r²SCAN+SOC predicts that the Mo-Rh-Pt compound MoRhPt in I4mm has a N(E) within ~0.4 eV of EF of 0.736 states/eV per atom.
HSE06 gives the point defect Zr_{Cu} in distrontium cuprate in Immm (1 in 5) a N(E) within ~0.4 eV of EF of 0.208 states/eV per atom.
r2SCAN predicts that the point defect Ni_{V} in A15 trivanadium silicide (1 in 24) has a N(E) within ~0.4 eV of EF of 1.005 states/eV per atom.
MEAM (force field) predicts that the Fe-Co-Ni compound Fe3Co2Ni7 in C2 has an arithmetic mean of the Voigt and Reuss shear moduli of 91.20 GPa, a Young's modulus (Voigt–Reuss–Hill average) of 236.8 GPa, a νH of 0.298, a polycrystalline longitudinal elastic wave velocity vl of 6.087 km s⁻¹, a vt (polycrystal) of 3.263 km s⁻¹ and a θD from elastic constants of 484.2 K.
HSE06 predicts that the (0 0 1) face of HfZrCuSi4 (hafnium zirconium copper silicide) in Cmcm (7.3 Å film) (remark: doubtful: it includes the strain energy of another functional's geometry) has a specific surface energy of 1.91 J m⁻².
r2SCAN gives the (100) surface of ZrTa2N in P4/nmm (6.6 Å film) a theoretical electronic band gap of 0.00 eV.
r2SCAN gives InGaF6 (indium gallium fluoride) in R-3 a cell volume per atom of 13.0 Å^3/atom.
rVV10 gives the neutral point defect Si_{Ni} (site 3 of 3) in Ca2Ni4InSi3 (calcium nickel indium silicide) in P-4m2 (30-atom cell, from the pure elements) (remark: doubtful: it includes the strain energy of another functional's geometry) an E_f of 0.90 eV.
LDA gives Ta9V3Nb2 in P1 a N(E) within ~0.4 eV of EF of 1.434 states/eV per atom.
LDA gives the (010) surface of Ga2Si2O7 in P21/c (9.4 Å film) an E_vac − E_CBM of 5.47 eV.
PBEsol predicts that Bi substituting for W in WP2 in C2/m (1 in 12) has a N(E) within ~0.4 eV of EF of 0.350 states/eV per atom.
N12 predicts that the (1 0 0) face of Ta-Co compound Ta5Co in C2/m (19.2 Å film) has a N(E) within ~0.2 eV of EF of 1.025 states/eV per atom.